Calculated properties

Crystal & Space group & Theory & Conduction-band effective mass [m_0] \\
\hline
BaMgSn2O6 & P4/mmm & LAK & 0.24 \\